Calculated properties

DD-PBE0 on HSE06 geometries predicts that a substitutional Mn impurity in diamond cubic Si (charge 0, spin 3/2, about C3v symmetry, nucleus: Si with 4 Si at 2.36 to 2.37 Å, 5.94 Å from the atom with the most spin, mean of 6 alike) (remark: may be spin-contaminated) has a site spin magnetisation (Voronoi-cell integration) of -0.019 electrons.